DFT results

crystal	space group	method	G [GPa]	Young's modulus E [GPa]	Poisson's ratio σ	calculated density [g/cc]	inverse volume compressibility [GPa]	universal anisotropy index (5G_V/G_R + K_V/K_R − 6)
AcNiRuO6	P312	r2SCAN+U	51.9	139	0.34	6.76	148	1.1